According to PBEsol, WRuGe2 [No. 225] has a formation energy of 0.13 eV/atom.
At the PBEsol level, Sr2Ca2S3O [No. 44] shows a formation energy of -2.26 eV/atom.